Calculated properties

Br4 Ca1 Cs2 in I4/mmm, No. 139
functional: r2SCAN+rVV10
ΔHf: -2.19 eV per atom

O3 Sn1 Ti1 in R-3, No. 148
functional: HSE06 hybrid DFT
ΔHf: -2.42 eV per atom

B1 Ga1 Mn1 in Cmmm, No. 65
functional: r2SCAN meta-GGA
ΔHf: -0.23 eV per atom

Hf24 Pb1 Si15 in Imm2, No. 44
functional: r2SCAN meta-GGA
ΔHf: -0.78 eV per atom

C3 Pb2 Zr5 in R-3m, No. 166
functional: r2SCAN meta-GGA
ΔHf: -0.86 eV per atom

Ga20 O48 Os1 Sc11 in P1, No. 1
functional: r2SCAN meta-GGA
ΔHf: -2.58 eV per atom

Nd1 Se1 Te2 in Cmcm, No. 63
functional: optB86b-vdW
ΔHf: -1.18 eV per atom

Cr1 Fe1 O6 Y2 in P21/c, No. 14
functional: r2SCANh
ΔHf: -3.08 eV per atom

TbPo in Fm-3m
functional: r2SCAN+rVV10
ΔHf: -1.16 eV per atom

Ge2AsS2 in C2/m
functional: r2SCAN meta-GGA
ΔHf: -0.07 eV per atom

Ba3AlP3 in Cmce
functional: r2SCAN+rVV10
ΔHf: -1.25 eV per atom

Be1 Ge1 Sb2 in I-42d, No. 122
functional: r2SCAN+rVV10
ΔHf: 0.01 eV per atom

O3 Rb7 in P2/m, No. 10, nonmagnetic calculation
functional: r2SCAN+rVV10
ΔHf: -0.96 eV per atom

Y1 Zn11 in I41/amd, No. 141
functional: r2SCAN meta-GGA
ΔHf: -0.23 eV per atom

Co5 O42 Si12 Sn1 Sr12 in P1, No. 1
functional: r2SCAN+U
ΔHf: -3.01 eV per atom

Cu2Sn in P63/mmc
functional: r2SCAN meta-GGA
ΔHf: 0.22 eV per atom

Ti2SnO6 in Pbcn, no spin
functional: r2SCAN meta-GGA
ΔHf: -2.82 eV per atom

TiAl2Si in I4/mmm
functional: r2SCAN meta-GGA
ΔHf: -0.41 eV per atom

Br2 Cs4 O1 in I4/mmm, No. 139
functional: r2SCAN meta-GGA
ΔHf: -1.63 eV per atom

Cu4 S1 Se5 in Pmmn, No. 59
functional: r2SCAN meta-GGA
ΔHf: -0.11 eV per atom

O1 Ti2 Zr1 in Cmmm, No. 65
functional: r2SCAN meta-GGA
ΔHf: -1.56 eV per atom

AlB2-type yttrium diboride
functional: r2SCAN+rVV10
ΔHf: -0.65 eV per atom

Gd5 Te7 in C2/m, No. 12
functional: r2SCAN meta-GGA
ΔHf: -1.65 eV per atom

CaGe2O5 in Pbam
functional: HSE06 hybrid DFT
ΔHf: -2.14 eV per atom

Au1 O48 Pb16 Ti15 in I4mm, No. 107
functional: r2SCAN meta-GGA
ΔHf: -2.40 eV per atom

Ag2 B1 In1 S4 in I-4, No. 82
functional: r2SCAN meta-GGA
ΔHf: -0.45 eV per atom

Ba1 Mg15 S8 Se8 in Fmm2, No. 42, nonmagnetic calculation
functional: r2SCANh
ΔHf: -1.59 eV per atom

Mn1 O32 Y15 in Cm, No. 8
functional: r2SCAN meta-GGA
ΔHf: -3.11 eV per atom

CaTeO3 in P21
functional: HSE06 hybrid DFT
ΔHf: -1.97 eV per atom
experimental value: CaTeO3 (phase not stated): formation enthalpy = -1123 kJ/mol

Al3 C9 Ti7 in P63/mmc, No. 194, nonmagnetic calculation
functional: r2SCAN meta-GGA
ΔHf: -0.74 eV per atom

As12 Be8 Mn1 P4 Si7 in P1, No. 1
functional: r2SCAN meta-GGA
ΔHf: -0.29 eV per atom

SbAsSe3 in Pnma
functional: r2SCAN meta-GGA
ΔHf: -0.19 eV per atom